Simulation summary

Formula & System & Method & Remark & Nuclear quadrupole coupling constant C_Q of ¹⁷O [MHz] & Quadrupole asymmetry parameter η \\
\hline
InGaZnO4 in the amorphous phase & O atom (bonded to 1 In, 1 Ga and 2 Zn at 1.93 to 2.28 Å), pristine structure from quench run 1 & r2SCAN meta-GGA & such values missed their lab check; a learned potential made the glass & -1.69 & 0.12 \\